DFT results

PBEsol+D3(BJ) run on In5As2Sb3 [Cm], neutral H interstitial, pure-element reservoirs, 30-atom supercell (remark: doubtful: it includes the strain energy of another functional's geometry) finished: formation energy E_f = 0.9 eV
r2SCAN+rVV10 run on Fe6CoPtNi4 [Cm], neutral vacant Fe site (site 6 of 6), pure-element reservoirs, 36-atom supercell (remark: doubtful: it includes the strain energy of another functional's geometry) finished: formation energy E_f = 1.8 eV
PET-OMAD-S (machine-learned potential) run on Sc2CS [R-3m], neutral vacant S site, pure-element reservoirs, 28-atom supercell finished: formation energy E_f = 3.9 eV
DFT-HSE06 run on La2Y2Sc2O9 [Cm], neutral vacant O site (site 6 of 9), pure-element reservoirs, 30-atom supercell (remark: doubtful: it includes the strain energy of another functional's geometry) finished: formation energy E_f = 6.3 eV
DFT-HSE06 run on ScZn2 [P-62m], neutral vacant Zn site (next to 3 Sc and 6 Zn), 27-atom cell, Sc-rich growth conditions (remark: doubtful: it includes the strain energy of another functional's geometry) finished: formation energy E_f = 0.5 eV
DFT-r2SCAN run on Zr3Ti3GaSb2 [P-62m], neutral Sb interstitial, pure-element reservoirs, 27-atom supercell finished: formation energy E_f = 3.4 eV
MS1 run on Co5CuAl6 [Cmmm], neutral vacant Co site (site 2 of 3), pure-element reservoirs, 36-atom supercell (remark: doubtful: it includes the strain energy of another functional's geometry) finished: formation energy E_f = 1.8 eV
SOGGA11 run on Ti3TaWC5 [R3m], neutral Ti antisite on the Ta site, pure-element reservoirs, 40-atom supercell (remark: doubtful: it includes the strain energy of another functional's geometry) finished: formation energy E_f = -0.5 eV
DFT-PBEsol run on Ba2Pd3As3 [Immm], neutral vacant Ba site (next to 6 As and 8 Pd), pure-element reservoirs, 32-atom supercell finished: formation energy E_f = 4.2 eV
DFT-PBEsol run on La5GeSe4 [I4/m], neutral vacant La site (next to 1 Ge and 5 Se), pure-element reservoirs, 30-atom supercell finished: formation energy E_f = 3.1 eV
mBEEF run on YNiCuSi2 [I-4m2], neutral Si vacancy, 25-atom cell, from the pure elements (remark: doubtful: it includes the strain energy of another functional's geometry) finished: formation energy E_f = 2.7 eV
DFT-HSE06 run on TlAlF4 [C2/c], neutral vacant F site (2-fold site), pure-element reservoirs, 24-atom supercell (remark: doubtful: it includes the strain energy of another functional's geometry) finished: formation energy E_f = 6.9 eV
PET-OMat-S (machine-learned potential) run on TaNb3Co8 [P3m1], neutral Co-on-Nb antisite (next to 12 Co, 3 Nb and 1 Ta), 36-atom cell, from the pure elements finished: formation energy E_f = 0.5 eV
DFT-r2SCAN run on Zn3GaAl12 [P4/mmm], neutral Ga antisite on the Al site (site 5 of 5), pure-element reservoirs, 32-atom supercell finished: formation energy E_f = 0.2 eV
DFT-r2SCAN run on TiWN2 [P3m1], neutral vacant Ti site (site 2 of 2), pure-element reservoirs, 32-atom supercell finished: formation energy E_f = 2.8 eV
DFT (LDA) run on InB4Sb5 [Cm], neutral In-on-Sb antisite (next to 3 B), 30-atom cell, from the pure elements (remark: doubtful: it includes the strain energy of another functional's geometry) finished: formation energy E_f = 0.7 eV
DFT-PBEsol run on Sr2AgCu3P4 [P-4m2], neutral Cu-on-P antisite (site 1 of 3), 30-atom cell, from the pure elements (remark: doubtful: it relaxed to a cell whose proportions differ from the given one's by over 8%) finished: formation energy E_f = 0.5 eV
DFT-r2SCAN run on KBaVF6 [P3m1], neutral Li interstitial, pure-element reservoirs, 27-atom supercell finished: formation energy E_f = -1.4 eV
DFT-HSE06 run on TiPd9Al2 [P4/mmm], neutral Pd-on-Al antisite, 48-atom cell, from the pure elements (remark: doubtful: it includes the strain energy of another functional's geometry) finished: formation energy E_f = 3.0 eV
WC run on CaZn [Cmcm], neutral C interstitial, 24-atom cell, Zn-rich growth conditions (remark: doubtful: it includes the strain energy of another functional's geometry) finished: formation energy E_f = 1.1 eV
MS0 run on CsKAgSb [Ama2], neutral K vacancy, 32-atom cell, from the pure elements (remark: doubtful: it includes the strain energy of another functional's geometry) finished: formation energy E_f = 1.4 eV
DFT-HSE06 run on CaTa2O6 [C2/m], neutral Ta antisite on the Ca site, pure-element reservoirs, 36-atom supercell (remark: doubtful: it includes the strain energy of another functional's geometry) finished: formation energy E_f = 6.6 eV
DFT-HSE06 run on Ti6RuCu5 [Cm], neutral vacant Ti site (site 3 of 4), pure-element reservoirs, 36-atom supercell (remark: doubtful: it includes the strain energy of another functional's geometry) finished: formation energy E_f = 3.2 eV
MACE-MPA-0 (machine-learned potential) run on InGaZnO4 [R3m], neutral S interstitial, pure-element reservoirs, 28-atom supercell finished: formation energy E_f = 3.5 eV
MACE-MPA-0 (machine-learned potential) run on In2Al3N5 [I-4m2], neutral N vacancy (site 3 of 3), 50-atom cell, from the pure elements finished: formation energy E_f = 2.3 eV
r2SCAN+rVV10 run on Ni3Sb [Pm-3n], neutral vacant Sb site, 32-atom cell, Sb-rich growth conditions finished: formation energy E_f = 4.0 eV
DFT-PBEsol run on ScHf4N5 [R-3m], neutral vacant N site (site 2 of 3), pure-element reservoirs, 30-atom supercell finished: formation energy E_f = 3.5 eV
DFT (LDA) run on Mg3Y3PdGa2 [P31m], neutral Ga antisite on the Mg site, pure-element reservoirs, 27-atom supercell (remark: doubtful: it includes the strain energy of another functional's geometry) finished: formation energy E_f = -0.5 eV
r2SCAN+D3(BJ)-ATM run on Bi5SbS3Te6, neutral vacant S site (site 2 of 3) in a sheet, pure-element reservoirs, 30-atom supercell (remark: doubtful: it includes the strain energy of another functional's geometry) finished: formation energy E_f = 1.6 eV
BEEF-vdW run on CdHg4S2Se3 [Imm2], neutral Hg interstitial, 30-atom cell, from the pure elements (remark: doubtful: it includes the strain energy of another functional's geometry) finished: formation energy E_f = 2.3 eV
DFT-PBEsol run on NbPd6Zn [P4/mmm], neutral Nb antisite on the Zn site, pure-element reservoirs, 32-atom supercell finished: formation energy E_f = -0.2 eV
vdW-DF-cx run on TaTe3 [P21/m], neutral vacant Te site (site 5 of 6), 32-atom cell, Ta-rich growth conditions (remark: doubtful: it includes the strain energy of another functional's geometry) finished: formation energy E_f = 2.4 eV